First-principles data

We ran HSE06 on r2SCAN+rVV10 geometries on Sr-doped polar orthorhombic Hf0.5Zr0.5O2 (Pca2₁) with Sr on 3.12% of cation sites and charge-compensating vacancies on 1.56% of O sites ((001) film, in-plane biaxial strain +3%, a single quasi-random Zr16Hf15SrO63 configuration) (remark: not checked against measurements) and found that its calculated band gap (counting any defect levels) is 4.97 eV.

We ran r2SCAN on Sc-doped polar orthorhombic Hf0.5Zr0.5O2 (Pca2₁) with Sc on 6.25% of cation sites and charge-compensating vacancies on 1.56% of O sites (film constrained in plane to the (001) net of the polar phase, biaxially strained by +1%, own lowest-energy orientation, alloy modeled by one Hf15Zr15Sc2O63 SQS) (remark: not checked against measurements) and found that its calculated band gap (counting any defect levels) is 3.97 eV.

We ran r2SCAN+rVV10 on a rutile TiO2 supercell (16 formula units) with 1 Mg substituting for Ti and 2 F for O (most stable of the configurations tested, unstressed C2/m structure) (remark: not checked against measurements) and found that its calculated band gap is 2.34 eV.

We ran HSE06 on r2SCAN+rVV10 geometries on polar orthorhombic (Pca21) ZrO2 with Ti on 3.12% of the cation sites (stress-free, one quasi-random Zr31TiO64 cell, uniform polarization reversal through the tetragonal structure) and found that its calculated band gap (at the transition state) is 4.97 eV.

When wurtzite AlN with Ca on 8.33% of the cation sites and Hf on 8.33% of the cation sites ((0001) film at -3% biaxial strain, one quasi-random Al40Ca4Hf4N48 cell) is calculated with LDA (remark: the same calculation in HSE06 missed its lab check), the calculated band gap (counting any defect levels) is 2.38 eV.

When polar orthorhombic (Pca21) HfO2 with Ce on 6.25% of the cation sites ((111) film at -1% biaxial strain, one quasi-random Hf30Ce2O64 cell) is calculated with r2SCAN (remark: not checked against measurements), the calculated band gap (counting any defect levels) is 2.38 eV.

We ran HSE06 on r2SCAN+rVV10 geometries on yttrium-doped AlN, rocksalt phase, doping level 41.7% of cation sites (stress-free, Al28Y20N48 SQS supercell, one configuration) (remark: this method missed its lab check) and found that its calculated band gap (counting any defect levels) is 2.58 eV.

When monoclinic (P21/c) HfO2 with V on 12.5% of the cation sites and N on 6.25% of the anion sites (stress-free, one quasi-random Hf28V4O60N4 cell) is calculated with HSE06 on r2SCAN+rVV10 geometries (remark: not checked against measurements), the calculated band gap (counting any defect levels) is 3.41 eV.

When 4H-KTaO3 (fully relaxed, space group P21) is calculated with HSE06 on r2SCAN+rVV10 geometries (remark: not checked against measurements; the 4H hexagonal cell's phonons weren't tested), the calculated band gap is 4.04 eV.

When a 4-layer stack of MoSe2 in AbA BaB AcA CaC stacking (sites lettered from the bottom, anions in capitals) is calculated with r2SCAN+rVV10 (remark: not checked against measurements), the calculated band gap is 1.12 eV.

We ran DD-PBE0 on r2SCAN+rVV10 geometries on Ruddlesden-Popper Sr2ZrO4 ((001) film at +2% biaxial strain, space group P42/ncm) (remark: not checked against measurements) and found that its calculated band gap is 5.43 eV.

When Ga0.75Sc0.25N:B (16.7 cat%), layered hexagonal structure with the layers fixed flat (stress-free, Ga28Sc12B8N48 SQS supercell, one configuration) is calculated with HSE06 on r2SCAN+rVV10 geometries (remark: this method missed its lab check), the calculated band gap (counting any defect levels) is 2.92 eV.

We ran HSE06 on r2SCAN+rVV10 geometries on polar orthorhombic (Pca21) Hf0.5Zr0.5O2 with Gd on 6.25% of the cation sites and F on 3.12% of the anion sites (no applied stress, one quasirandom Hf15Zr15Gd2O62F2 supercell, lowest-energy route found for polarity inversion of 32 f.u., path unconstrained) (remark: 4f levels left out) and found that its calculated band gap (at the transition state) is 5.75 eV.

When 1L-WS2 on 1L-MoS2 (R-type, AbA CaC) (stacking sequence read from the bottom up, capital letters denote anions, lattice-matched by strain) is calculated with LDA (remark: not checked against measurements), the calculated band gap is 1.25 eV.

When SrTiO3 perovskite ((001) film at +3% biaxial strain, space group Ima2) is calculated with DD-PBE0 on r2SCAN+rVV10 geometries (remark: not checked against measurements), the calculated band gap is 4.02 eV.

We ran rev-vdW-DF2 on a 3-layer stack of BN in Ab Ca Ac stacking (sites labeled bottom to top, uppercase for anions and lowercase for cations) (remark: not checked against measurements) and found that its calculated band gap is 4.34 eV.

We ran LDA on orthorhombic Pbca (antipolar) HfO2 doped with Sn at a 3.12% cation-site fraction and made O-deficient by uncompensated vacancies on 1.56% of O sites (stress-free, Hf31SnO63 SQS supercell, one configuration) (remark: not checked against measurements) and found that its calculated band gap (counting any defect levels) is 2.67 eV.

We ran HSE06 on r2SCAN+rVV10 geometries on monoclinic (P21/c) HfO2 with Ni on 6.25% of the cation sites and compensating vacancies on 3.12% of the O sites (stress-free, one quasi-random Hf30Ni2O62 cell) (remark: not checked against measurements) and found that its calculated band gap (counting any defect levels) is 4.40 eV.

We ran HSE06 on r2SCAN+rVV10 geometries on brookite TiO2 with 4 Hf for Ti in 8 formula units (one quasi-random cell, stress-free, space group P1) (remark: not checked against measurements; the brookite cell's phonons weren't tested) and found that its calculated band gap is 4.33 eV.

When tetragonal (P42/nmc) Hf0.5Zr0.5O2 with Ce on 6.25% of the cation sites (clamped to the polar phase's (111) plane at +2% biaxial strain, in its own lowest orientation, one quasi-random Hf15Zr15Ce2O64 cell) is calculated with HSE06 on r2SCAN+rVV10 geometries (remark: not checked against measurements; the tetragonal cell is distorted, and is tetragonal only on average), the calculated band gap (counting any defect levels) is 4.02 eV.

When boron-doped Al0.75Sc0.25N, rocksalt phase, doping level 8.33% of cation sites (stress-free, Al32Sc12B4N48 SQS supercell, one configuration) is calculated with HSE06 on r2SCAN+rVV10 geometries (remark: this method missed its lab check), the calculated band gap (counting any defect levels) is 3.11 eV.

When a 3-layer stack of WSi2N4 in AbBcBbA CaAbAaC AcCbCcA stacking (sites labeled bottom to top, uppercase for anions and lowercase for cations) is calculated with rev-vdW-DF2 with spin-orbit coupling (remark: not checked against measurements), the calculated band gap is 1.85 eV.

When La-doped monoclinic HfO2 (P21/c) with La on 12.5% of cation sites and charge-compensating vacancies on 3.12% of O sites (stress-free, Hf28La4O62 SQS supercell, one configuration) is calculated with HSE06 (remark: not checked against measurements), the calculated band gap (counting any defect levels) is 5.34 eV.

We ran HSE06 on r2SCAN+rVV10 geometries on Ba-doped monoclinic HfO2 (P21/c) with Ba on 6.25% of cation sites and charge-compensating vacancies on 3.12% of O sites (film constrained in plane to the (001) net of the polar phase, biaxially strained by 0%, own lowest-energy orientation, alloy modeled by one Hf30Ba2O62 SQS) (remark: not checked against measurements) and found that its calculated band gap (counting any defect levels) is 4.99 eV.